{"formula": "Sc(H2PO4)3 (scandium dihydrogen phosphate)", "sg": "R3c", "xc": "r²SCAN", "vibrational free energy (50 K) [meV/atom]": 152, "vibrational free energy (100 K) [meV/atom]": 150, "vibrational free energy (200 K) [meV/atom]": 143, "vibrational free energy (298 K) [meV/atom]": 130, "vibrational free energy (600 K) [meV/atom]": 64, "vibrational free energy (1000 K) [meV/atom]": -68}
{"formula": "MgCdTe2", "sg": "Pmn21", "case": "holes", "xc": "HSE06 + SOC", "Seebeck coefficient at 300 K (doping 1e+18 per cm³) [μV/K]": 460, "Seebeck coefficient at 300 K (doping 1e+19 per cm³) [μV/K]": 273, "Seebeck coefficient at 300 K (doping 1e+20 per cm³) [μV/K]": 131, "Seebeck coefficient at 300 K (doping 1e+21 per cm³) [μV/K]": 35}
{"formula": "KLaO2", "sg": "R-3m", "xc": "r²SCAN", "static dielectric constant": 17.9}
{"formula": "Li3AlSiO5", "sg": "Pna2_1", "xc": "r²SCAN", "rms displacement at 298 K (Si, a) [Å]": 0.066, "rms displacement at 298 K (Si, b) [Å]": 0.066, "rms displacement at 298 K (Si, c) [Å]": 0.062, "rms displacement at 298 K (O, a) [Å]": 0.080, "rms displacement at 298 K (O, b) [Å]": 0.080, "rms displacement at 298 K (O, c) [Å]": 0.080}
{"formula": "Ag2P2O7", "sg": "C2/c", "case": "absolute temperature 300 K", "xc": "r²SCAN", "cubic forces at classical thermal displacements percent of harmonic": 14, "four phonon percent of heat carrying phonons scattering": 30, "tunnelling percent of conductivity": 13}
{"formula": "ordered Cd0.2Zn0.8Te", "sg": "P3m1", "case": "electron carriers", "xc": "HSE06 + SOC", "Seebeck coefficient at 900 K (doping 1e+18 per cm³) [μV/K]": -398, "Seebeck coefficient at 900 K (doping 1e+19 per cm³) [μV/K]": -219, "Seebeck coefficient at 900 K (doping 1e+20 per cm³) [μV/K]": -124}
{"formula": "SnP2Se3S3", "sg": "R3", "case": "absolute temperature 300 K", "xc": "r2SCAN+rVV10", "median free path (heat carriers) [nm]": 73, "median speed (heat carriers) [km/s]": 2.3, "median lifetime (heat carriers) [ps]": 26}
{"formula": "BiAsSe3", "sg": "R3m", "xc": "r2SCAN and r2SCAN+rVV10", "static dielectric constant": 402.0}